Within HSE06 hybrid DFT, the complex formed by a Si-on-C antisite defect and a substitutional vanadium impurity at the Si site in 4H-SiC (4H polytype, charge +2, spin 1/2, on the hexagonal site of C and the hexagonal site of Si, about Cs symmetry, nucleus: V with 4 C at 2.14 to 2.39 Å and 6 Si at 2.17 to 2.64 Å, part of the defect and with the most spin) is found to have a net spin on the atom (in its Voronoi cell) of 0.889 electrons, a net s spin on the atom (in its PAW sphere) of 0.008 electrons, a net p spin on the atom (in its PAW sphere) of 0.009 electrons and a net d spin on the atom (in its PAW sphere) of 0.849 electrons.

C on O's site next to Mg on Hf's site in monoclinic HfO2 (P21/c) (charge -1, spin 1/2, on the O site with 3 Hf at a mean 2.08 Å, about C1 symmetry, nucleus: Hf with 6 O at 2.08 to 2.31 Å and 1 C at 2.21 Å, 2.21 Å from the atom with the most spin) was studied in HSE06 hybrid DFT (remark: this charge is never the stable one), where its net spin on the atom (in its Voronoi cell) equals 0.016 electrons, its net s spin on the atom (in its PAW sphere) equals 0.001 electrons and its net d spin on the atom (in its PAW sphere) equals 0.010 electrons.